WC predicts that the (110) surface of SrCa3Ge2 in Pmc21 (12.8 Å film) (remark: doubtful: it includes the strain energy of another functional's geometry) has a surface energy σ of 0.86 J/m².

DFT-HSE06 gives a (111) slab of L12 Pt<sub>3</sub>Sn (4.6 Å film) (remark: doubtful: it includes the strain energy of another functional's geometry) a surface energy σ of 1.49 J/m².

r²SCAN+D3(BJ) predicts that the (11-20) surface of AgInSe2 in R3m (6.5 Å film) has a surface energy σ of 0.40 J/m².

SevenNet-l3i5 (machine-learned potential) gives the (11-20) surface of wurtzite MnTe in P63mc (8.9 Å film) (remark: not the ground state) a surface energy σ of 0.27 J/m².

DFT (LDA) gives the (11-20) surface of LaNiSb in P63/mmc (10.9 Å film) (remark: doubtful: it includes the strain energy of another functional's geometry) a surface energy σ of 1.30 J/m².

r²SCAN+rVV10 predicts that a (10-10) slab of Hf<sub>2</sub>Ni<sub>4</sub>ZnAl in P-3m1, trigonal (10.5 Å film) has a surface energy σ of 2.86 J/m².

HISS predicts that a (001) slab of Au<sub>3</sub>CuIn in P2<sub>1</sub>/c, monoclinic (16.6 Å film) (remark: doubtful: it includes the strain energy of another functional's geometry) has a surface energy σ of 1.02 J/m².

DFT-HSE06 gives the (111) surface of EuPd3 in Pm-3m (7.1 Å film) (remark: doubtful: it includes the strain energy of another functional's geometry) a surface energy σ of 0.97 J/m².

MS0 gives a (11-20) slab of CsRbAuCl in R3m, rhombohedral (14.4 Å film) (remark: doubtful: it includes the strain energy of another functional's geometry) a surface energy σ of 0.19 J/m².

DFT-PBEsol gives a (100) slab of Ag<sub>2</sub>Cu<sub>5</sub> in I4/mmm, tetragonal (5.5 Å film) a surface energy σ of 1.55 J/m².

DFT-HSE06 gives a (010) slab of BeHgS<sub>2</sub> in Pmn2<sub>1</sub>, orthorhombic (22.9 Å film) a surface energy σ of 0.28 J/m².

PET-OMat-S (machine-learned potential) predicts that a (100) slab of SrScSb in P4/nmm, tetragonal (4.5 Å film) has a surface energy σ of 0.61 J/m².

HSEsol gives a (010) slab of Pd<sub>3</sub>Sb<sub>2</sub> in Ibam, orthorhombic (5.4 Å film) (remark: doubtful: it includes the strain energy of another functional's geometry) a surface energy σ of 0.73 J/m².

PET-OMAD-S (machine-learned potential) gives the (110) surface of monoclinic AlNbO4 in C2/m (7.2 Å film) a surface energy σ of 0.80 J/m².

PET-OMat-S (machine-learned potential) gives a (101) slab of La<sub>2</sub>YSb<sub>2</sub> in P4/mbm, tetragonal (7.7 Å film) a surface energy σ of 0.99 J/m².

EAM (force field) predicts that a (11-20) slab of CoAg<sub>2</sub>Al<sub>2</sub> in R3m, rhombohedral (8.4 Å film) has a surface energy σ of 1.19 J/m².

DFT-PBEsol gives a (001) slab of ScNb<sub>2</sub>O<sub>6</sub> in P2<sub>1</sub>/c, monoclinic (5.7 Å film) a surface energy σ of 1.01 J/m².

DFT-r2SCAN predicts that the (001) surface of BaAg4Sb2 in P42/mnm (11.2 Å film) has a surface energy σ of 0.61 J/m².

GAM predicts that the (100) surface of In2Sn5 in Immm (5.0 Å film) (remark: doubtful: it includes the strain energy of another functional's geometry) has a surface energy σ of 0.26 J/m².

MACE-MPA-0 (machine-learned potential) predicts that a (100) slab of LaCo<sub>2</sub>SiP in I4mm, tetragonal (5.9 Å film) has a surface energy σ of 1.50 J/m².

DFT-PBEsol predicts that a (110) slab of AgSnInSe<sub>3</sub> in Cmcm, orthorhombic (11.3 Å film) has a surface energy σ of 0.37 J/m².

r²SCAN+rVV10 gives a (110) slab of Sc<sub>2</sub>CrF<sub>8</sub> in C2/m, monoclinic (10.2 Å film) a surface energy σ of 0.92 J/m².

DFT (LDA) gives a (001) slab of Ca<sub>3</sub>Ni<sub>4</sub>In<sub>4</sub> in I-43m, cubic (7.7 Å film) (remark: doubtful: it includes the strain energy of another functional's geometry) a surface energy σ of 1.33 J/m².

r²SCAN+rVV10 predicts that a (010) slab of Pb<sub>2</sub>CdS<sub>2</sub>Se in P1, triclinic (8.4 Å film) has a surface energy σ of 0.40 J/m².

DFT-r2SCAN gives a (010) slab of Ba<sub>5</sub>Bi<sub>2</sub>O<sub>2</sub> in C2/m, monoclinic (11.1 Å film) a surface energy σ of 0.46 J/m².

DFT-r2SCAN gives a (110) slab of Pb<sub>2</sub>CdSnTe<sub>4</sub> in P4mm, tetragonal (6.3 Å film) a surface energy σ of 0.15 J/m².

SevenNet-0+D3(BJ) (machine-learned potential) gives the (010) surface of CsHS2O7 in P-1 (7.6 Å film) a surface energy σ of 0.19 J/m².

r²SCAN+rVV10 gives a (110) slab of LaNiBi in F-43m, cubic (4.7 Å film) a surface energy σ of 1.00 J/m².

DFT-r2SCAN predicts that a (100) slab of BeCu<sub>2</sub>Br<sub>4</sub> in I-42m, tetragonal (8.4 Å film) has a surface energy σ of 0.15 J/m².

DFT-PBEsol predicts that the (100) surface of LaRhNiAl2 in P4/nmm (4.3 Å film) has a surface energy σ of 1.31 J/m².

DFT-r2SCAN gives a (110) slab of V<sub>4</sub>Pt<sub>5</sub>Au in P4/mmm, tetragonal (7.6 Å film) a surface energy σ of 2.55 J/m².

DFT-PBEsol predicts that a (100) slab of EuRhSi<sub>3</sub> in I4mm, tetragonal (6.2 Å film) has a surface energy σ of 1.34 J/m².